Relaxed structures from a DFT study of Hf on Cd's site in Mg3CdTe4 (P-43m)

They can include metastable forms and reference structures, such as a clean host or a free molecule. Learned potentials proposed many of the starting structures, and made any amorphous part.

A periodic cell (Cd5HfMg18Te24, charge -3, net moment 1 μB), relaxed in DD-RSH-CAM:
48
Lattice="6.4584 -6.4584 6.4584 6.4584 -6.4584 -6.4584 6.4584 12.9167 0" pbc="T T T"
Te 11.238 5.079 -5.017
Te 8.159 1.59 -4.902
Te 7.821 -4.566 -4.389
Mg 13.485 3.957 -3.905
Mg 9.361 -6.81 -3.747
Mg 12.844 -3.277 -3.253
Mg 9.822 -0.022 -3.282
Mg 6.619 3.26 -3.313
Mg 9.766 6.617 -3.189
Mg 6.137 -2.927 -2.95
Te 11.199 -4.973 -1.794
Te 11.39 1.755 -1.838
Te 14.539 -1.69 -1.681
Te 8.175 4.879 -1.676
Te 8.198 -1.589 -1.603
Te 5.138 1.681 -1.636
Te 8.144 -8.082 -1.514
Te 11.467 -11.431 -1.426
Te 11.066 8.296 -1.391
Mg 2.762 2.48 -0.29
Cd 12.837 0.033 -0.173
Cd 6.44 -6.324 -0.052
Mg 9.763 -3.337 -0.077
Mg 9.761 3.176 -0.128
Cd 12.763 -6.493 0.023
Mg 16.185 -3.211 -0.025
Mg 9.816 -9.676 0.071
Hf 0.765 -0.062 0.119
Cd 6.623 0.025 0.098
Cd 6.45 6.313 0.118
Mg 2.871 -2.625 0.452
Te 14.538 1.572 1.536
Te 4.71 4.621 1.538
Te 11.319 -1.667 1.583
Te 11.223 4.866 1.564
Te 8.176 -4.833 1.651
Te 8.248 1.685 1.708
Te 8.127 8.003 1.688
Te 11.062 -7.892 1.796
Te 5.152 -1.698 1.77
Mg 12.702 3.028 2.995
Mg 9.698 -0.118 3.276
Mg 9.761 6.49 3.341
Mg 6.636 -3.388 3.439
Mg 9.174 -6.021 4.032
Te 14.372 4.475 4.588
Te 11.289 1.53 4.858
Te 8.139 -1.646 4.963

A periodic cell (Cd5HfMg18Te24, charge -1, net moment 3 μB), relaxed in DD-RSH-CAM:
48
Lattice="6.4584 -6.4584 6.4584 6.4584 -6.4584 -6.4584 6.4584 12.9167 0" pbc="T T T"
Te 11.528 5.083 -5.099
Te 8.176 1.716 -4.846
Te 8.12 -4.808 -4.592
Mg 12.893 3.337 -3.367
Mg 9.811 6.459 -3.352
Mg 9.734 -0.016 -3.318
Mg 9.778 -6.55 -3.185
Mg 6.393 -3.131 -3.184
Te 14.499 -1.689 -1.666
Te 8.124 -1.581 -1.655
Te 11.296 1.694 -1.74
Te 8.18 4.875 -1.711
Te 11.311 -4.832 -1.634
Te 4.94 1.655 -1.63
Te 17.494 1.676 -1.62
Te 14.538 4.796 -1.643
Te 11.278 8.091 -1.633
Te 8.157 11.056 -1.615
Mg 2.967 2.956 -0.171
Mg 9.715 -3.198 -0.053
Cd 12.912 0.041 -0.076
Cd 6.478 -6.453 -0.026
Mg 16.242 -3.117 -0.003
Mg 9.711 3.248 -0.046
Cd 6.419 6.371 -0.024
Mg 9.649 -9.576 0.126
Cd 12.895 -6.442 0.1
Mg 3.312 -3.301 0.13
Cd 6.44 -0.064 0.069
Te 4.71 4.706 1.501
Te 8.125 -4.793 1.556
Te 11.286 -1.6 1.616
Te 14.534 1.618 1.633
Te 8.116 1.67 1.602
Te 11.294 4.829 1.647
Te 8.035 8.043 1.624
Te 11.177 -7.943 1.777
Te 4.955 -1.767 1.767
Mg 6.393 3.226 3.147
Mg 12.965 -3.19 3.205
Mg 9.662 0.02 3.215
Mg 12.884 3.164 3.228
Mg 9.604 6.413 3.212
Mg 9.418 -6.255 3.534
Mg 6.637 -3.519 3.526
Te 8.075 -1.55 4.846
Te 11.255 1.619 4.828
Hf 6.876 -6.042 6.036
